S-doped Mo Σ11(113) GB (tight substitutional site) by PET-MAD (a learned potential) → per-defect segregation energy -2.27 eV, excess volume 0.474 angstrom
amorphous Ti0.50Si0.50 contact on Si (wide sample 2) with Se in place of the Si atom at site 1 in the film (adjacent to 2 Ti and 4 Si) by a tunnelling model on HSE06 + SOC → base-10 logarithm of the contact resistivity in Ω·cm² -9.24